Simulation summary

## Sc$_{4}$Se$_{3}$Ti (space group No. 65)
optB88-vdW results
remark: not the ground state
net magnetic moment: 0.38 μB per atom

## CeCuIn2 (space group Cmcm)
PBEsol results
net magnetic moment: 0.22 μB per atom

## Ru3Co2Ag5 (space group R-3m)
r²SCAN results
net magnetic moment: 0.93 μB per atom

## CrH$_{6}$La (space group No. 166)
TM results
net magnetic moment: 0.00 μB per atom

## CoCu$_{3}$Ni$_{4}$ (space group No. 10), +1% biaxial strain in the (001) plane
HISS results
remark: doubtful: the run may have ended in a false, metastable or unconverged electronic or spin state
net magnetic moment: 0.71 μB per atom

## AgFeSe$_{4}$Sn (space group No. 74), +2% biaxial strain in the (001) plane
PBEsol results
net magnetic moment: 0.14 μB per atom

## CoMn$_{2}$Pd$_{3}$Pt$_{2}$ (space group No. 38), at 5 GPa
r²SCAN results
net magnetic moment: 1.41 μB per atom

## MgMn$_{4}$S$_{3}$Se$_{2}$ (space group No. 160), on the lattice of MgCd4S3Se2
PBEsol results
net magnetic moment: 2.00 μB per atom

## Rb2MoWCl12 (space group R-3m), +4.5% biaxial strain in the (0001) plane
HSE06 results
net magnetic moment: 0.00 μB per atom

## Co$_{2}$CuPt (space group No. 47)
r²SCAN results
net magnetic moment: 1.08 μB per atom

## Sr2HfRuO6 (space group C2/m), at 10 GPa
vdW-DF-cx results
net magnetic moment: 0.20 μB per atom

## Co$_{4}$FeRe$_{3}$ (space group No. 139)
AM05 results
net magnetic moment: 0.00 μB per atom